- L12 trinickel silicide: DFT-r2SCAN resistivity at 300 K of a square wire 8 nm wide in r2SCAN 61.6 μΩ cm
- Pr12Ni6Ge in No. 204: DFT-r2SCAN resistivity at 300 K of a square wire 8 nm wide in r2SCAN 277.4 μΩ cm
- Hf4AlC3 in No. 194: DFT-r2SCAN resistivity at 300 K of a square wire 8 nm wide in r2SCAN 34.6 μΩ cm
- Zr4BN in No. 119: DFT-r2SCAN resistivity at 300 K of a square wire 8 nm wide in r2SCAN 61.4 μΩ cm
- MnP-type nickel monosilicide in No. 62: DFT-r2SCAN resistivity at 300 K of a square wire 8 nm wide in r2SCAN 16.8 μΩ cm
- La4BiSe3 in No. 166: DFT-r2SCAN resistivity at 300 K of a square wire 8 nm wide in r2SCAN 55.6 μΩ cm
- LuHf5Si4 in No. 38: DFT-r2SCAN resistivity at 300 K of a square wire 8 nm wide in r2SCAN 61.2 μΩ cm
- Zr3AlN in No. 63: DFT-r2SCAN resistivity at 300 K of a square wire 8 nm wide in r2SCAN 21.6 μΩ cm
- TaCo2Al5 in No. 139: DFT-r2SCAN resistivity at 300 K of a square wire 8 nm wide in r2SCAN 53.7 μΩ cm
- Y2ZnS in No. 63: DFT-r2SCAN resistivity at 300 K of a square wire 8 nm wide in r2SCAN 63.9 μΩ cm
- Pd5B2 in No. 15: DFT-r2SCAN resistivity at 300 K of a square wire 8 nm wide in r2SCAN 33.7 μΩ cm
- C11b tungsten disilicide: DFT-r2SCAN resistivity at 300 K of a square wire 8 nm wide in r2SCAN 25.3 μΩ cm
- ScHf in No. 51: DFT-r2SCAN resistivity at 300 K of a square wire 8 nm wide in r2SCAN 77.3 μΩ cm
- Nb2BN in No. 63: DFT-r2SCAN resistivity at 300 K of a square wire 8 nm wide in r2SCAN 31.8 μΩ cm
- Zr2Ge in No. 189: DFT-r2SCAN resistivity at 300 K of a square wire 8 nm wide in r2SCAN 29.3 μΩ cm
- TiVC2 in R-3m: DFT-r2SCAN resistivity at 300 K of a square wire 8 nm wide in r2SCAN 38.9 μΩ cm